Computed values

Within HSEsol, a (010) slab of ordered Cd₀.₈Zn₀.₂S (thickness ≈ 10 Å, indexed as {110} in the underlying cubic cell) is found to have an electron affinity of 3.99 eV.
Within optB86b-vdW, the (0 1 0) surface of monoclinic RuSeTe (space group P2₁/c) (12.3 Å slab) is found to have an electron affinity of 4.65 eV.
Within AM05, the (110) surface of In2TeS (space group Pmn21) (9.4 Å film) is found to have an electron affinity of 4.13 eV.
The (10-10) surface of AlSiO3 (space group P-31m) (16.4 Å film) was studied in HISS, where its electron affinity equals 1.46 eV.
The (0 0 1) surface of orthorhombic Pd₃K₂Te₄ (space group Fmmm) (6.7 Å slab) was studied in HSEsol, where its electron affinity equals 2.69 eV.
Within GGA-PBEsol, a (0001) film of AcAt3 (about 12 Å thick, with Cl for the outermost At) is found to have an electron affinity of 2.90 eV.
The (0 1 0) surface of monoclinic AgLaBaS₃ (space group P2₁/m) (6.4 Å slab) was studied in HSE, where its electron affinity equals 2.51 eV.
Within r²SCAN+rVV10, the (1 0 0) surface of tetragonal Sn₂CdBeAs₄ (space group I4̄) (5.8 Å slab) is found to have an electron affinity of 4.24 eV.
The (0 0 1) surface of monoclinic LaSe₂ (lanthanum diselenide) (space group P2₁/c) (12.6 Å slab) was studied in r²SCAN, where its electron affinity equals 3.49 eV.
A two-dimensional (2D) nanosheet of alpha-stannous oxide (2 layers thick) was studied in r²SCAN+rVV10, where its electron affinity equals 3.53 eV. Experiment gives SnO (P4/nmm) an electron affinity of 3.8 eV (printed film about 4 nm thick, UPS).
The (1 1 0) surface of cesium sodium iron chloride double perovskite (10.9 Å slab) was studied in GGA-PBEsol, where its electron affinity equals 5.74 eV.
A two-dimensional (2D) nanosheet of monoclinic TiZr₂S₃Se₃ (space group Cm) (1 ML) was studied in HSE06+D3, where its electron affinity equals 5.21 eV.
The (1 0 0) surface of orthorhombic ordered LaP₀.₂As₀.₈ (space group Immm) (8.6 Å slab) was studied in HSE, where its electron affinity equals 3.10 eV.
The (0 0 1) surface of orthorhombic Sn₂BaO₃ (space group Imma) (10.3 Å slab) was studied in optPBE-vdW, where its electron affinity equals 3.06 eV.
Within HSE12s, the (0 1 0) surface of monoclinic K₂Se₅ (potassium pentaselenide) (space group C2/m) (12.4 Å slab) is found to have an electron affinity of 3.26 eV.
Within HSE, the (1 1 0) surface of tetragonal Al₂SiTe (space group I4̄2d) (14.7 Å slab) is found to have an electron affinity of 4.29 eV.